First-principles data

wurtzite AlN with Y on 16.7% of the cation sites, stress-free, one quasi-random Al40Y8N48 cell
functional: r²SCAN+rVV10
unit-cell volume per cation site: 22.84 Å^3
c/a axial ratio: 1.574
average internal parameter u: 0.3867

AlN with 41.7% cation-site Lu doping in the layered-hexagonal (h-BN-type) phase, layers held planar, 0 GPa, Al<sub>28</sub>Lu<sub>20</sub>N<sub>48</sub> quasirandom supercell, single configuration
functional: r²SCAN+rVV10
unit-cell volume per cation site: 24.41 Å^3
c/a axial ratio: 1.265